Simulation summary

| Compound | Space group | System | Method | Remark | Result |
|---|---|---|---|---|---|
| Mg2PtAg3O6 | - | (010) film, about 14 Å thick ({11-20} on the underlying hexagonal axes), with Ca for the outermost Mg | HISS | - | calculated electronic band gap 0.00 eV |
| BaAgSbSe3(110) slab | P21/m, monoclinic | 11.3 Å thick film | HSE06 | doubtful: it includes the strain energy of another functional's geometry | surface energy γ 0.32 J m-2 |
| Ti2TaZn | P4/mmm | - | OFR2 | doubtful: it includes the strain energy of another functional's geometry | heat of formation -0.07 eV atom⁻¹ |
| TaSn2PtSe8 | P3m1 | S substituting for Se (site 5 of 8), 1 in 32 | mBEEF | doubtful: it includes the strain energy of another functional's geometry | substitution energy E_sub 0.08 eV |